First-principles data

According to DFT (r2SCAN), Sc2MnCo5B2 in P4/mbm has a magnitude of the Mn quadrupole coupling constant of 5.55 MHz, a highest-frequency Mn NQR line of 1.57 MHz, an electric field gradient (EFG) V_zz at boron nuclei of 0.15 ×10²¹ V/m², an EFG asymmetry parameter η at the B site of 0.60, a magnitude of the B quadrupole coupling constant of 0.143 MHz and a highest-frequency B NQR line of 0.076 MHz. According to DFT (r2SCAN), HfZrCo2 in Cmcm, no. 63 has a magnitude of the Zr quadrupole coupling constant of 1.01 MHz, a highest-frequency Zr NQR line of 0.281 MHz, an electric field gradient (EFG) V_zz at cobalt nuclei of 0.20 ×10²¹ V/m², an EFG asymmetry parameter η at the Co site of 0.64, a magnitude of the Co quadrupole coupling constant of 2.00 MHz and a highest-frequency Co NQR line of 0.410 MHz.